Calculated properties

r2SCAN gives a (201)-oriented cubic thulia surface (terminated by O (out of TmO₂) over Tm, TmO (out of TmO₂) and 2 O) a surface formation energy of 2.1 J m-2.
r2SCAN with HSE06 band edges gives substitutional silicon on the boron site (Si_B) in BaAl(BO₃)F₂ (BABF) (space group P6̄2c, no. 190) an E(−/+) - E_VBM of 6.13 eV, an E_CBM - E(−/+) of 2.18 eV, an E(2−/−) - E_VBM of 7.86 eV, an E_CBM - E(2−/−) of 0.44 eV, an E(3−/2−) - E_VBM of 7.89 eV and an E_CBM - E(3−/2−) of 0.41 eV.
r2SCAN predicts that the (010) face of Ti₂S₃ (titanium sesquisulfide) (space group C2/m, no. 12) (terminated by TiS₂ over Ti₂S₂) has a directionally averaged tensile surface stress of 0.0 N/m.
r2SCAN+rVV10 gives a (001)-oriented La₆Bi₂Sb₃Se surface (space group C2/m, no. 12) (terminated by half a layer of Se over La) a work function Φ of 2.9 eV.
r2SCAN+rVV10 with HSE06 band edges predicts that the bismuth vacancy (V_Bi) in Bi₃InS₆ (space group R3m, no. 160) (Wyck. 3a, frac. coords. 0 0 0, most defect-favoring growth limit) has a formation energy (charge +3, Fermi level at VBM) of -1.13 eV, a formation energy (charge +2, Fermi level at VBM) of 0.23 eV, a formation energy (charge +1, Fermi level at VBM) of 0.46 eV, a formation energy (charge 0, Fermi level at VBM) of 1.72 eV, a formation energy (charge -1, Fermi level at VBM) of 2.27 eV and a formation energy (charge -2, Fermi level at VBM) of 3.00 eV.
HSE06 predicts that TlSbO2 (space group C2/c) has a calculated energy band gap of an isolated layer of 3.81 eV.
r2SCAN with HSE06 band edges predicts that the indium vacancy (V_In) in ordered In₀.₅Ga₁.₅O₃ (space group P1̄, no. 2) (under the most favorable growth conditions for the defect) has a formation energy ΔEf with the Fermi level at the center of the bandgap of 5.86 eV.
r2SCAN with HSE06 band edges gives substitutional nitrogen on the arsenic site (N_As) in Cd₂SiAs₄ (space group Pnma, no. 62) (defect on 8d at 0.04, -0.01, 0.67, under the growth conditions where it forms most easily) a formation energy (charge 0, Fermi level at VBM) of 2.88 eV.